DFT results

- ordered Mg0.5Zn0.5Cl2, two-dimensional crystal: SCAN (remark: doubtful: it includes the strain energy of another functional's geometry) ΔH_f -1.72 eV per atom
- AlB3P4 (space group P-43m, cubic), uniaxial [111] strain of +0.5%: PET-MAD-S 1.6 (machine-learned potential) V/N 13.8 Å³/atom
- ordered In0.625Ga0.375Te0.375Se0.625 (space group Cm, monoclinic), uniaxial [010] strain of -2%: PBE+D3(BJ) V/N 29.3 Å³/atom
- AuLaO2 (space group P6_3/mmc, hexagonal): PBE density 7.765 g cm⁻³, mean nearest-neighbor separation 2.126 Å, lattice parameter along the a axis 3.895 Å, cell length c 11.97 Å, mean bond length between the La site and its 6 nearest neighbours 2.451 Å
- NaBiO2 (space group R-3m, rhombohedral): MACE-MPA-0 (machine-learned potential) Hill-averaged shear modulus G_H 30.96 GPa, polycrystalline Young's modulus (Hill) 79.41 GPa, stiffness matrix element C11 134.2 GPa, stiffness matrix element C12 53.54 GPa, stiffness matrix element C13 28.50 GPa, stiffness matrix element C33 82.36 GPa
- CaZnO2 (space group R-3m, rhombohedral): r²SCAN average electron effective mass 0.36 m_0
- Ca3SnCl8 (space group P3m1): rev-vdW-DF2 ΔH_f -2.22 eV per atom
- FeCo2Mn2 (space group I4/mmm): MACE-MPA-0 (machine-learned potential) ΔH_f 0.03 eV per atom
- Mg3Be3Zn2S8 (space group C2/m, monoclinic): PBE V/N 17.5 Å³/atom
- ordered In0.5Ga0.5Se (space group R3m, rhombohedral), under biaxial strain of -2.4% in the (0001) plane: PBEsol+D3(BJ) theoretical VBM–CBM gap 0.85 eV
- BaNCTeCl (space group P2_1/m, monoclinic), (100)-plane biaxial strain: +2.4%, cell clamped out of plane: PBE average electron effective mass 1.79 m_0
- cementite (Fe3C) (space group Pnma), +1% uniaxial strain along [001]: SevenNet-0 (machine-learned potential) energy difference ΔE with respect to the unstrained lattice 0.485 meV per atom, applied uniaxial stress (σ > 0 for tension) 1.669 GPa